| compound | symmetry | case | functional | remark | result | measured |
|---|---|---|---|---|---|---|
| cubic RuTeSe | P213 | - | r2SCAN+rVV10 | - | energy of formation -0.46 eV per atom | - |
| tetragonal GdUO4 | I41/amd | - | r2SCAN | - | energy of formation -3.70 eV per atom | - |
| hexagonal Pt (platinum) | P63/mmc | - | r2SCAN | - | energy of formation 0.02 eV per atom | - |
| hexagonal RuIr2B2 (10-10) surface | P63/mmc | - | r2SCAN | - | work function 5.09 eV | - |
| orthorhombic Pd3B | Cmcm | - | r2SCAN | - | computed band gap 0.00 eV | Pd3B (Pnma): band gap 0 eV (metallic, no gap) |
| cubic Y3Sb5O12 | I-43m | - | r2SCAN | - | formation energy of a 5 nm particle -2.306 eV per atom | - |
| cubic VPtAl | F-43m | - | HSE06 | - | computed band gap 0.84 eV | - |
| hexagonal Sr2Ca3V3O13 (0001) surface | P63/m | - | r2SCAN | on (0001), nearest to O | barrier to splitting adsorbed CH4 in r2SCAN 0.18 eV; transition-state energy for splitting CH4 in r2SCAN 0.00 eV; energy of CH4's fragments side by side in r2SCAN -0.62 eV | - |
| monoclinic Sn3GeO8 | P2/m | - | HSE06 | - | computed least direct gap 2.87 eV; computed band gap with spin-orbit coupling 2.87 eV | - |
| hexagonal W2Co3Ge (20-21) surface | P63/mmc | spin-unpolarized | PBEsol | - | surface energy 2.98 J/m² | - |
| tetragonal Mg8Be8PbSn15P32 | P-4 | - | r2SCANh | - | net moment 0.00 μB per atom | - |
| monoclinic Sn(SO4)2 (stannic sulfate) | Pc | - | HSE06 | - | net moment 0.00 μB per atom | - |
| Y3AlThGe3O14 | R-3m | (11-20) surface | r2SCAN | - | ionization potential 5.80 eV | - |
| orthorhombic Ir9Zn5GaSi3 | Amm2 | - | r2SCAN | - | shear modulus 101 GPa; Young's modulus 267 GPa | - |
| Sr3SnI2 | Immm | - | r2SCAN+rVV10 | - | volume 39.8 Å³ per atom | - |
| trigonal In4TeSe3 | P3m1 | - | r2SCAN+rVV10 | - | bulk modulus 26 GPa | - |